Calculated properties

Compound & System & Functional & Remark & Result \\
\hline
gaseous GeClI3 & name: chlorotriiodogermane & binary-encounter-Bethe (BEB) theory on Hartree-Fock orbitals with an ωB97M-V threshold & this method missed its lab check & peak total electron-impact ionization cross section 20.7 Å² \\
gaseous CH2=CF & name: 1-fluorovinyl radical & binary-encounter-Bethe (BEB) theory on G0W0 levels//ωB97X-D3(BJ) & this method missed its lab check & peak total electron-impact ionization cross section 5.53 Å² \\
gaseous Ti(NHMe)(OMe)3 & name: trimethoxo(methylamido)titanium & binary-encounter-Bethe (BEB) theory on G0W0 levels//ωB97X-D3(BJ) & not checked against measurements & peak total electron-impact ionization cross section 24.7 Å²; electron energy at the peak of the ionization cross section 80 eV \\
gaseous AsH(OiPr)2 & name: diisopropoxyarsine & binary-encounter-Bethe (BEB) theory on G0W0 levels//ωB97X-D3(BJ) & this method missed its lab check & peak total electron-impact ionization cross section 25.1 Å² \\